r²SCAN gives orthorhombic Hf3IrC [#63] a mean Bader charge (Hf) of 1.59 e, a mean Bader charge (Ir) of -2.52 e and a mean Bader charge (C) of -2.24 e.
r²SCAN predicts that orthorhombic La2Pd5Pt [#55] has a mean Bader charge (La) of 1.50 e, a mean Bader charge (Pd) of -0.44 e and a mean Bader charge (Pt) of -0.80 e.
r²SCAN gives Ba4Au [Pm-3m] a mean Bader charge (Ba) of 0.45 e and a mean Bader charge (Au) of -1.79 e.
r2SCAN+rVV10 predicts that triclinic C12H19N5O2 [#2] has a mean Bader charge (C) of 0.54 e, a mean Bader charge (H) of 0.06 e, a mean Bader charge (O) of -1.20 e and a mean Bader charge (N) of -1.05 e.
r2SCAN+U gives monoclinic FrWF6 [#15] a mean Bader charge (Fr) of 0.98 e, a mean Bader charge (W) of 3.18 e and a mean Bader charge (F) of -0.69 e.
r²SCAN predicts that tetragonal FeCoAl2 [#123] has a mean Bader charge (Fe) of -1.36 e, a mean Bader charge (Co) of -2.22 e and a mean Bader charge (Al) of 1.79 e.
r²SCAN predicts that orthorhombic CuScSnTeSe2 [#63] has a mean Bader charge (Cu) of 0.21 e, a mean Bader charge (Sc) of 1.75 e, a mean Bader charge (Sn) of 0.94 e, a mean Bader charge (Te) of -0.84 e and a mean Bader charge (Se) of -1.03 e.
r²SCAN predicts that orthorhombic Y3MgAgAu2Cd2 [#38] has a mean Bader charge (Y) of 1.71 e, a mean Bader charge (Mg) of 1.39 e, a mean Bader charge (Ag) of -1.44 e, a mean Bader charge (Au) of -2.10 e and a mean Bader charge (Cd) of -0.44 e.